cubic Mg4Rh7As6 (space group Im-3m), (211)-oriented surface
functional: r2SCAN
surface energy γ: 1.23 J/m²

Rb2Sb3Te6 (space group C2/m)
functional: r2SCAN+rVV10
ρ: 5.08 g/cm³
decomposition energy ΔEd (compound minus competing phases): 36 meV/atom
E_coh: 2.70 eV atom⁻¹
DOS(EF): 0.49 per eV per atom